{"compound": "Fr2CeCl6", "space_group": "P-3m1", "method": "r²SCAN+U", "volume [A^3/atom]": 34.5}